We ran r2SCAN+SOC on TaNbBr5Cl3 [P1] and found that its effective mass of electrons is 2.07 m_e.
When CuCd2ScS4 [I-42m] is calculated with PBE, the effective mass of electrons is 0.30 m_e.
We ran rev-vdW-DF2 on ordered WS1.5Se0.5 [Pmn21] (remark: doubtful) and found that its effective mass of electrons is 0.47 m_e.
When a nanosheet of CdCl2 [R-3m] (1 monolayer) is calculated with r2SCAN+D3(BJ), the effective mass of electrons is 0.47 m_e.
We ran vdW-DF2 on BaPbCaWO6 [I-4] and found that its effective mass of electrons is 0.94 m_e.
When ordered In0.4Ga0.2Al0.4As [R3m] is calculated with PBEsol (remark: doubtful: the gap is so narrow that the bands may be inverted), the effective mass of electrons is 0.03 m_e.
We ran PBE+D3(BJ) on a nanosheet of BiSb5Se3Te6 [Cm] (1 monolayer) and found that its effective mass of electrons is 0.10 m_e.
We ran GLLB-SC on SnGeSeTe [R3m] and found that its effective mass of electrons is 0.34 m_e.
We ran PBE+D3(BJ) on a sheet of GaS [P63mc] (3 layers) and found that its effective mass of electrons is 0.48 m_e.
We ran PBE on InGaAlN3 [Cm] and found that its effective mass of electrons is 0.15 m_e.
We ran PBEsol on CaY2Te2Se2 [P2/m] (remark: doubtful) and found that its effective mass of electrons is 0.33 m_e.
We ran PBEsol on Be3Zn3Se3Te2S [P31m] and found that its effective mass of electrons is 0.45 m_e.
When YScAlN3 [P3m1] is calculated with PBE, the effective mass of electrons is 0.29 m_e.
We ran PBEsol+D3 on a sheet of BiSb3Se2Te4 [Pm] (2 layers) and found that its effective mass of electrons is 0.08 m_e.
We ran LDA on ordered Sc0.6Al0.2In0.2N [Cm] and found that its effective mass of electrons is 0.50 m_e.
We ran PBEsol on BaSrZr2O6 [Amm2] and found that its effective mass of electrons is 0.58 m_e.